First-principles data

M'-TaYO4 (P2/c)
functional: PBE
smallest interatomic separation: 1.886 Å

Ag, (001) film, about 10 Å thick
functional: PBE
unit cell dimension a: 2.932 Å
⟨dNN⟩: 2.909 Å
vertical distance between the top and bottom atoms: 8.226 Å

GeSiS4 (I-4)
functional: SCAN
calculated bandgap: 2.73 eV

rock-salt SiC (Fm-3m), (001) surface, 4.1 Å film
functional: r2SCAN
average DOS within approximately ±0.2 eV of the Fermi level: 0.450 states/eV per atom

Sn2CGe (P3m1), (11-20)-oriented surface, slab thickness = 5.9 Å
functional: PBE
remark: doubtful
average DOS within approximately ±0.2 eV of the Fermi level: 0.286 states/eV per atom

NiTiGe (Pnma)
functional: MS2
remark: doubtful: it includes the strain energy of another functional's geometry
heat of formation: -0.72 eV atom⁻¹

SnCdBaH2 (P3m1), neutral antisite Sn on the Cd sublattice, calculated in a cell of 40 atoms
functional: PBEsol
average outward breathing displacement of the defect's nearest neighbours: -0.272 Å
displacement d_max of the most displaced host atom: 0.272 Å

Si4C3Ge (P-43m), neutral Ge vacancy, 64-site supercell, all Δμ = 0 relative to the elemental phases
functional: r2SCAN
remark: doubtful
defect formation enthalpy ΔHf: 0.76 eV

W3S5Se (Cm), atomically thin sheet, 1-layer slab
functional: r²SCAN+D3(BJ)
remark: doubtful
electron affinity: 3.72 eV

hexagonal Na3P (P63/mmc), (0001)-oriented surface, slab thickness = 4.4 Å
functional: HSE03
calculated Eg^dir: 0.794 eV

WNbC (P3m1), (11-20)-oriented surface, slab thickness = 6.2 Å
functional: LDA
average DOS within approximately ±0.2 eV of the Fermi level: 0.833 states/eV per atom

MoWS4 (Pmmn), atomically thin sheet, 1-layer slab
functional: rev-vdW-DF2
heat of formation: -0.94 eV atom⁻¹

MgO (Fm-3m), (001)-oriented surface, slab thickness = 8.4 Å
functional: PBE+D3
electron affinity: 1.24 eV
observed: MgO (Fm-3m): electron affinity 1 eV

NiPdMn2, slab model of the (110) surface, ca. 8 Å thick, in the ordered crystal's own setting, outermost Mn sites occupied by Cr
functional: r2SCAN
total magnetic moment per atom: 2.23 μB per atom

CoFe2V (P4/mmm), (110)-oriented surface, slab thickness = 8.1 Å
functional: PW91
remark: doubtful
total magnetic moment per atom: 1.13 μB per atom

Zn5S4Se (R3m), In substituting for Zn (site 4 of 5), 1 in 20
functional: PBEsol
remark: doubtful: the moment doesn't fit the electron count, so bands are partly filled on this k-mesh
net magnetic moment of the simulation cell (spin only): 0.556 Bohr magnetons
maximum site-projected spin moment: 0.119 Bohr magnetons